ordered Mg0.2Cd0.4Hg0.4S in I-4m2, #119 by PET-OMat-S (machine-learned potential) => formation energy -0.59 eV/atom
Hf5Te8 in C2/m, neutral B interstitial, 26-atom cell by DFT-HSE06 => density of states within about 0.4 eV of the Fermi level 0.337 states/eV per atom